{"compound": "Al3ZnPd12", "space_group": "P4/mmm, No. 123", "method": "DFT (r2SCAN)", "unscreened plasma energy of free electrons [eV]": 5.04, "least unscreened plasma energy over polarisations [eV]": 4.60, "plasmonic quality −ε1/ε2 at 633 nm": 0.07, "sunlight absorbed by an opaque piece [%]": 35, "daylight through a 10 nm film [%]": 17, "width of hyperbolic range [eV]": 0.00}
{"compound": "Ti6PdGe", "space_group": "Pm-3", "method": "DFT (r2SCAN)", "unscreened plasma energy of free electrons [eV]": 2.57, "lowest plasmon [eV]": 16.45, "plasmonic quality −ε1/ε2 at 633 nm": 0.72, "sunlight absorbed by an opaque piece [%]": 35, "daylight through a 10 nm film [%]": 27, "mean interband ε2 from 800 to 2500 nm": 62}
{"compound": "ordered Ta0.2Nb0.8Mn", "space_group": "P4/mmm, No. 123", "method": "DFT (r2SCAN)", "unscreened plasma energy of free electrons [eV]": 4.87, "least unscreened plasma energy over polarisations [eV]": 4.57, "lowest plasmon [eV]": 10.98, "sunlight absorbed by an opaque piece [%]": 41, "daylight through a 10 nm film [%]": 9, "width of hyperbolic range [eV]": 0.00}
{"compound": "VCsSe3", "space_group": "C2221, No. 20", "method": "r2SCAN+rVV10", "unscreened plasma energy of free electrons [eV]": 1.50, "least unscreened plasma energy over polarisations [eV]": 0.62, "lowest plasmon [eV]": 12.56, "sunlight absorbed by an opaque piece [%]": 68, "daylight through a 10 nm film [%]": 54, "width of hyperbolic range [eV]": 0.30}
{"compound": "InAu2GeTe4", "space_group": "I-4, No. 82", "method": "r2SCAN+rVV10", "unscreened plasma energy of free electrons [eV]": 2.08, "least unscreened plasma energy over polarisations [eV]": 1.44, "lowest plasmon [eV]": 12.91, "interband onset [eV]": 0.53, "sunlight absorbed by an opaque piece [%]": 64, "daylight through a 10 nm film [%]": 38}
{"compound": "SnVTiC", "space_group": "P-3m1, No. 164", "method": "DFT (r2SCAN)", "unscreened plasma energy of free electrons [eV]": 4.04, "least unscreened plasma energy over polarisations [eV]": 2.07, "lowest plasmon [eV]": 16.84, "sunlight absorbed by an opaque piece [%]": 45, "daylight through a 10 nm film [%]": 28, "width of hyperbolic range [eV]": 0.00}
{"compound": "ZnCuRhHf", "space_group": "I-4m2, No. 119", "method": "DFT (r2SCAN)", "unscreened plasma energy of free electrons [eV]": 2.51, "least unscreened plasma energy over polarisations [eV]": 1.45, "lowest plasmon [eV]": 14.21, "sunlight absorbed by an opaque piece [%]": 45, "daylight through a 10 nm film [%]": 22, "width of hyperbolic range [eV]": 0.00}
{"compound": "Al5CoLa", "space_group": "P4/mmm, No. 123", "method": "DFT (r2SCAN)", "unscreened plasma energy of free electrons [eV]": 4.35, "least unscreened plasma energy over polarisations [eV]": 2.47, "lowest plasmon [eV]": 14.95, "sunlight absorbed by an opaque piece [%]": 45, "daylight through a 10 nm film [%]": 19, "width of hyperbolic range [eV]": 0.00}
{"compound": "GaAu4Sr", "space_group": "Cmcm, No. 63", "method": "DFT (r2SCAN)", "unscreened plasma energy of free electrons [eV]": 5.05, "least unscreened plasma energy over polarisations [eV]": 4.17, "lowest plasmon [eV]": 11.44, "plasmonic quality −ε1/ε2 at 633 nm": 1.0, "sunlight absorbed by an opaque piece [%]": 27, "daylight through a 10 nm film [%]": 29}
{"compound": "Ga5Ag3", "space_group": "Pmm2, No. 25", "method": "DFT (r2SCAN)", "unscreened plasma energy of free electrons [eV]": 7.88, "least unscreened plasma energy over polarisations [eV]": 6.71, "lowest plasmon [eV]": 12.90, "plasmonic quality −ε1/ε2 at 633 nm": 1.9, "sunlight absorbed by an opaque piece [%]": 13, "daylight through a 10 nm film [%]": 14}
{"compound": "Ga4Pd2RhSr", "space_group": "R-3m, No. 166", "method": "DFT (r2SCAN)", "unscreened plasma energy of free electrons [eV]": 4.74, "least unscreened plasma energy over polarisations [eV]": 2.57, "lowest plasmon [eV]": 13.34, "plasmonic quality −ε1/ε2 at 633 nm": 0.11, "sunlight absorbed by an opaque piece [%]": 43, "daylight through a 10 nm film [%]": 36}
{"compound": "CaAuSi", "space_group": "Imm2", "method": "DFT (r2SCAN)", "unscreened plasma energy of free electrons [eV]": 3.74, "least unscreened plasma energy over polarisations [eV]": 3.53, "lowest plasmon [eV]": 13.19, "sunlight absorbed by an opaque piece [%]": 54, "daylight through a 10 nm film [%]": 27, "width of hyperbolic range [eV]": 0.00}
{"compound": "Sn2Au2Pd3", "space_group": "R-3m, No. 166", "method": "DFT (r2SCAN)", "unscreened plasma energy of free electrons [eV]": 6.49, "least unscreened plasma energy over polarisations [eV]": 5.24, "lowest plasmon [eV]": 11.84, "plasmonic quality −ε1/ε2 at 633 nm": 0.22, "sunlight absorbed by an opaque piece [%]": 33, "daylight through a 10 nm film [%]": 29}
{"compound": "In2Mg8Sb", "space_group": "C2/m, No. 12", "method": "DFT (r2SCAN)", "unscreened plasma energy of free electrons [eV]": 6.05, "least unscreened plasma energy over polarisations [eV]": 5.69, "lowest plasmon [eV]": 11.90, "plasmonic quality −ε1/ε2 at 633 nm": 1.1, "sunlight absorbed by an opaque piece [%]": 19, "daylight through a 10 nm film [%]": 16}
{"compound": "PdIr4B4", "space_group": "P-1, No. 2", "method": "DFT (r2SCAN)", "unscreened plasma energy of free electrons [eV]": 3.20, "least unscreened plasma energy over polarisations [eV]": 2.61, "lowest plasmon [eV]": 23.60, "sunlight absorbed by an opaque piece [%]": 50, "daylight through a 10 nm film [%]": 27, "width of hyperbolic range [eV]": 0.00}
{"compound": "Zn2Ir2SrB", "space_group": "P4/mmm, No. 123", "method": "DFT (r2SCAN)", "unscreened plasma energy of free electrons [eV]": 3.93, "least unscreened plasma energy over polarisations [eV]": 3.57, "lowest plasmon [eV]": 14.71, "sunlight absorbed by an opaque piece [%]": 55, "daylight through a 10 nm film [%]": 39, "width of hyperbolic range [eV]": 0.00}
{"compound": "La2Rh3Ir2B4", "space_group": "Fmmm", "method": "DFT (r2SCAN)", "unscreened plasma energy of free electrons [eV]": 2.63, "least unscreened plasma energy over polarisations [eV]": 1.88, "lowest plasmon [eV]": 13.17, "sunlight absorbed by an opaque piece [%]": 48, "daylight through a 10 nm film [%]": 25, "width of hyperbolic range [eV]": 0.00}
{"compound": "AlCu3Pt12", "space_group": "P4/mmm, No. 123", "method": "DFT (r2SCAN)", "unscreened plasma energy of free electrons [eV]": 5.21, "least unscreened plasma energy over polarisations [eV]": 5.00, "lowest plasmon [eV]": 22.64, "plasmonic quality −ε1/ε2 at 633 nm": 0.80, "sunlight absorbed by an opaque piece [%]": 25, "daylight through a 10 nm film [%]": 20}
{"compound": "Fe6MgP4", "space_group": "P-6m2, No. 187", "method": "DFT (r2SCAN)", "unscreened plasma energy of free electrons [eV]": 1.62, "lowest plasmon [eV]": 21.84, "sunlight absorbed by an opaque piece [%]": 47, "daylight through a 10 nm film [%]": 25, "mean interband ε2 from 800 to 2500 nm": 39}
{"compound": "Ga2Nb5Ge", "space_group": "I4/mcm, No. 140", "method": "DFT (r2SCAN)", "unscreened plasma energy of free electrons [eV]": 3.23, "least unscreened plasma energy over polarisations [eV]": 2.95, "lowest plasmon [eV]": 19.45, "sunlight absorbed by an opaque piece [%]": 45, "daylight through a 10 nm film [%]": 22, "width of hyperbolic range [eV]": 0.00}
{"compound": "TiMoGe4", "space_group": "Cmmm", "method": "DFT (r2SCAN)", "unscreened plasma energy of free electrons [eV]": 4.72, "least unscreened plasma energy over polarisations [eV]": 4.20, "lowest plasmon [eV]": 19.17, "sunlight absorbed by an opaque piece [%]": 43, "daylight through a 10 nm film [%]": 18, "width of hyperbolic range [eV]": 0.00}
{"compound": "HfSi", "space_group": "Cmcm, No. 63", "method": "DFT (r2SCAN)", "unscreened plasma energy of free electrons [eV]": 3.88, "least unscreened plasma energy over polarisations [eV]": 3.67, "lowest plasmon [eV]": 19.21, "sunlight absorbed by an opaque piece [%]": 45, "daylight through a 10 nm film [%]": 27, "width of hyperbolic range [eV]": 0.00}
{"compound": "InZn2Ni", "space_group": "Cmcm, No. 63", "method": "DFT (r2SCAN)", "unscreened plasma energy of free electrons [eV]": 5.89, "least unscreened plasma energy over polarisations [eV]": 4.67, "lowest plasmon [eV]": 12.71, "plasmonic quality −ε1/ε2 at 633 nm": 0.28, "sunlight absorbed by an opaque piece [%]": 32, "daylight through a 10 nm film [%]": 17}
{"compound": "RhCaGe3", "space_group": "I4mm, No. 107", "method": "DFT (r2SCAN)", "unscreened plasma energy of free electrons [eV]": 4.37, "least unscreened plasma energy over polarisations [eV]": 4.08, "lowest plasmon [eV]": 15.90, "plasmonic quality −ε1/ε2 at 633 nm": 0.70, "sunlight absorbed by an opaque piece [%]": 38, "daylight through a 10 nm film [%]": 36}